Calculated properties

r²SCAN+rVV10 gives monoclinic CuMgCl4 [P21/c] a formation energy per atom of -1.49 eV per atom.
DFT-r2SCAN predicts that Y5AuAl4 [P4/mmm] has a formation energy per atom of -0.53 eV per atom.
DFT-r2SCAN gives cubic TaFe4Rh [F-43m] a formation energy per atom of -0.11 eV per atom.
DFT-r2SCAN gives tetragonal Sc2NiRh [P4/mmm] a formation energy per atom of -0.75 eV per atom.
DFT-r2SCAN gives tetragonal Mg2NiPd9 [P4/mmm] a formation energy per atom of -0.30 eV per atom.
DFT-r2SCAN gives tetragonal Y2NiCu3Ge4 [P-4m2] a formation energy per atom of -0.54 eV per atom.
DFT-r2SCAN predicts that orthorhombic URu2Al10 [Cmcm] has a formation energy per atom of -0.50 eV per atom.
DFT-r2SCAN gives tetragonal Sr4Zn3In [I4/mmm] a formation energy per atom of -0.26 eV per atom.
r²SCAN+rVV10 gives Cs2CaSnCl6 [Fm-3m] a formation energy per atom of -2.18 eV per atom.
DFT-r2SCAN predicts that hexagonal Ca3PdGa3Ge2 [P-62m] has a formation energy per atom of -0.69 eV per atom.
r²SCAN+rVV10 predicts that monoclinic Rb3La2CeTe6 [C2/m] has a formation energy per atom of -1.72 eV per atom.
DFT-r2SCAN predicts that cubic Sr3Rh4As4 [I-43m] has a formation energy per atom of -0.87 eV per atom.
r²SCAN+rVV10 gives rhombohedral ordered Cs0.375Rb0.625H [R-3m] a formation energy per atom of -0.28 eV per atom.
DFT-r2SCAN predicts that rhombohedral Sr3Pd8Bi [R3m] has a formation energy per atom of -0.53 eV per atom.
r²SCAN+rVV10 predicts that tetragonal CsTlSe [P4/nmm] has a formation energy per atom of -0.87 eV per atom.
r²SCAN+U gives tetragonal AlCrIrO6 [P42nm] a formation energy per atom of -2.00 eV per atom.